DFT results

1. ordered Ge0.0625Si0.9375 [Amm2, orthorhombic]: HSE theoretical largest spacing between adjacent energy levels near the Fermi level 1.129 eV, theoretical highest occupied to lowest unoccupied eigenvalue gap 1.129 eV
2. YScGa4N6 [Cm, monoclinic], Zn_{Ga} defect (site 2 of 2), dopant: Zn, 25%: r²SCAN theoretical largest spacing between adjacent energy levels near the Fermi level 2.657 eV, theoretical highest occupied to lowest unoccupied eigenvalue gap 0.000 eV
3. W2MoS4Se2, P_{Se} defect (next to 2 Mo and 1 W) in a sheet, 1 in every 6 substituted: HSE (remark: doubtful: the cells may be in different spin or electronic states, so their differences needn't come from the stated change) theoretical largest spacing between adjacent energy levels near the Fermi level 2.086 eV, net spin magnetisation per cell 0.000 μB, largest on-site spin moment 0.000 μB
4. MgZn5O6 [P3m1], neutral Mg-on-Zn antisite (site 1 of 5), 36-atom cell: GGA-PBEsol theoretical largest spacing between adjacent energy levels near the Fermi level 1.018 eV, theoretical highest occupied to lowest unoccupied eigenvalue gap 1.018 eV
5. ordered In0.5Al0.5P [P3m1, trigonal], neutral V_{In} defect, 36 atoms per supercell: B3LYP theoretical largest spacing between adjacent energy levels near the Fermi level 1.329 eV, theoretical highest occupied to lowest unoccupied eigenvalue gap 0.522 eV, largest on-site spin moment 0.118 μB [expt.: In0.5Al0.5P (alloy, F-43m): smallest direct gap = 2.61 eV (film, 6e+17 carriers per cm³, p-type cladding layer in laser structure, photoreflectance)]
6. Si6C5Ge [R3, rhombohedral], neutral V_{Si} defect (site 1 of 4), 24 atoms per supercell: PBE0 (remark: doubtful: the moment doesn't fit the electron count, so bands are partly filled on this k-mesh) theoretical largest spacing between adjacent energy levels near the Fermi level 0.402 eV, theoretical highest occupied to lowest unoccupied eigenvalue gap 0.000 eV, net spin magnetisation per cell 0.998 μB, largest on-site spin moment 0.324 μB
7. SnSb2Te4, Ga_{Sn} defect in a sheet, 1 in every 4 substituted: DFT-LDA theoretical largest spacing between adjacent energy levels near the Fermi level 0.542 eV, theoretical highest occupied to lowest unoccupied eigenvalue gap 0.000 eV
8. MoTe2 (molybdenum ditelluride), neutral V_{Te} defect in a sheet, 36 atoms per supercell: HSE theoretical largest spacing between adjacent energy levels near the Fermi level 1.395 eV, theoretical highest occupied to lowest unoccupied eigenvalue gap 1.395 eV